compound; space group; case; theory; remark; result
monoclinic BaCr(PO4)2 (1 1 -2) surface; C2/m, No. 12; top layer O, then O and 2 O, from the bulk band edges; DFT-r2SCAN; -; electron affinity (EA) 6.89 eV
orthorhombic HfBi; Pmmn, No. 59; -; r²SCAN+rVV10; -; "bulk interlayer spacing 7.86 Å; closest atomic contact between neighboring layers 4.08 Å"
θ-aluminium oxide; C2/m, No. 12; P hopping between interstitial positions, net charge +5; DFT-r2SCAN; "r2SCAN's barrier changed by +0.41 eV from the smaller supercell to the larger, so it may not be converged in the cell's size; In r2SCAN a form with the displaced host atom further from the guest, or the host further rearranged, lies up to 0.6 eV below the lowest compact form"; "E_mig along [0 1 0] 2.92 eV; upper limit on E_mig for (1 0 0) in-plane diffusion 3.32 eV; upper bound for the barrier height of long-range 3-D migration 3.68 eV"
zinc blende boron nitride; -; O hopping between interstitial positions, net charge 0; RPA+ on HSE06's orbitals; this method missed its lab check; E_mig for diffusion in three dimensions 2.28 eV
Mg2TaN3; C2/m; Cr on Mg's site, site 2d at 0 0.5 0.5; r²SCAN with HSE06 band edges; further charges may be stable; "unpaired electron number in the q = +4 state 0.00; unpaired electron number in the q = +3 state 1; unpaired electron number in the q = +2 state 2; unpaired electron number in the q = +1 state 3"
monoclinic SnAsSe4; C2/m, No. 12; -; r²SCAN+rVV10; -; N(EF) including spin-orbit coupling 0.40 per eV per atom
AgNTe2; Cmmm; (110) surface, ending in half a plane of Te over Ag, pattern: 1 of 2 that end so; r²SCAN+rVV10; -; mean tensile surface stress (τ11 + τ22)/2 -0.4 N/m
Rh2B; Pnma; neutral Rh vacancy, site 4c at 0.12 0.25 0.6, Rh-rich; DFT-r2SCAN; -; ΔEf 1.21 eV
triclinic CaZrGeO5; P-1, No. 2; Al-for-Ge substitution; DFT-HSE06; -; "acceptor level (0/-1) above Ev 0.93 eV; acceptor level (0/-1) below Ec 4.74 eV"
γ-Ni31Si12; -; neutral Ni vacancy, 2c position, (x, y, z) = (0, 0, 0.4), nickel-rich environment; DFT-r2SCAN; -; "unrelaxed E_form 1.04 eV; change in net magnetic moment 0.0 μB"
chalcopyrite cadmium silicon arsenide; -; H interstitial; DD-RSH-CAM; -; "transition level (+1/-1) above Ev 0.97 eV; transition level (+1/-1) below Ec 0.54 eV"
orthorhombic Y3WO7 (0 0 1) surface; C2221, No. 20; top layer Y2O3, then 2 O, from the bulk band edges; r²SCAN+U; -; E_vac − E_VBM 3.14 eV
L12 ScIr3 (1 0 0) surface; Pm-3m, No. 221; top layer ScIr, then 2 Ir and, on the other side, top layer 2 Ir, then ScIr; DFT-r2SCAN; -; "average surface energy 2.80 J/m²; average tensile surface stress (τ11 + τ22)/2 3.1 N/m"
CaAlSiO4F; C2/c; F vacancy; r²SCAN with HSE06 band edges; -; FWHM at room temperature of the luminescence from hole capture by a centre of charge 0 0.89 eV
monoclinic AgMo3O6(PO4)2 (1 0 -1) surface; P21/m, No. 11; top layer O, then MoO3; r²SCAN+U; -; outward displacement of the outermost O atoms relative to the slab centre 0.87 Å
orthorhombic Sr2ScAlSe5 (0 1 0) surface; Cmc21, No. 36; top layer half a plane of Se, then Se; r²SCAN+rVV10; -; specific surface energy 0.58 J/m²
cubic NiAlCr4S8 (3 1 0) surface; F-43m, No. 216; top layer NiCrS2 (out of NiAlCr2S4), then half a plane of Cr2S4, AlCrS2 (out of NiAlCr2S4) and Cr2S4; DFT-r2SCAN; -; specific surface energy 0.78 J/m²
triclinic HfZr3O8; P1, No. 1; Cl-for-O substitution, Wyckoff position 1a (0.34, 0.36, 0.4); r²SCAN with HSE06 band edges; -; "donor level (+1/0) above Ev 4.76 eV; donor level (+1/0) below Ec 0.78 eV"
TaFeGe; Pnma; neutral Ta vacancy, Ta-rich; DFT-r2SCAN; -; ΔEf 1.81 eV
zircon-type ZrSiO4; -; complex formed by a F-for-O substitution and an Al-for-Si substitution; DFT-HSE06; -; "donor level (+1/0) above Ev 0.20 eV; donor level (+1/0) below Ec 6.26 eV; acceptor level (0/-1) above Ev 6.11 eV; acceptor level (0/-1) below Ec 0.34 eV"
Ni2AuSn4; R-3m; (10-11) surface, ending in Sn over Sn and Ni; DFT-r2SCAN; -; mean tensile surface stress (τ11 + τ22)/2 0.5 N/m
hexagonal KNbS2; P63/mmc, No. 194; H interstitial; DFT-HSE06; further charges may be stable; "transition level (+1/-1) above Ev 0.90 eV; transition level (+1/-1) below Ec 0.39 eV"
α-quartz germanium oxide; P3121, No. 152; K hopping between interstitial positions, singly positive; DFT-HSE06; -; E_mig along [0 0 1] 0.24 eV
monoclinic TiSi2O6; C2/c, No. 15; Ti on the Si site, growth conditions giving the lowest defect formation energy; r²SCAN with HSE06 band edges; -; "ΔEf(q = +3) with the Fermi energy at the VBM -0.30 eV; ΔEf(q = 0) with the Fermi energy at the VBM 0.87 eV"